DFT-PBEsol predicts that Ti2Pt2Pd in P4/mbm, No. 127 has an atomic volume of 15.6 Å^3/atom.
DFT-r2SCAN predicts that PdIrTe3(110) in Cmc21, No. 36 (8.0 Å thick film) has a surface formation energy of 0.66 J/m2.
DFT-r2SCAN predicts that NbRh5(100) in Cmmm, No. 65 (7.7 Å thick film) has a N(E) within ~0.2 eV of E_F of 1.271 states/eV per atom.
DFT-HSE06 predicts that ZrRh3Zn2 in P-3m1, No. 164 has a N(E) within ~0.4 eV of E_F of 0.283 states/eV per atom.
BEEF-vdW gives Ta2FeIr2NiZn2 in P-4m2, No. 115 a N(E) within ~0.4 eV of E_F of 0.472 states/eV per atom.
DFT-r2SCAN predicts that Sc4CoRh5Sn4 in Pm has a N(E) within ~0.4 eV of E_F of 0.440 states/eV per atom and a formation energy referenced to the R3m phases of Sc2Rh3Sn2 and Sc2Co3Sn2 of 6.461 meV/atom.
HSE06+D3(BJ) gives H incorporated on the O sublattice (site 2 of 4) in BiIO4 in Pca21, No. 29 (substitution level 1/16) a theoretical largest energy gap near the Fermi level of 0.942 eV and a theoretical E_gap (HOMO-LUMO) of 0.000 eV. Experimentally, undoped BiIO4 (orthorhombic, Pca21) has an optical gap of 3.13 eV (powder, 298 K, indirect, UV-vis diffuse reflectance).
DFT-r2SCAN predicts that CsCo2P2(100) in I4/mmm, No. 139 (5.5 Å thick film) (remark: doubtful) has a N(E) within ~0.2 eV of E_F of 0.876 states/eV per atom.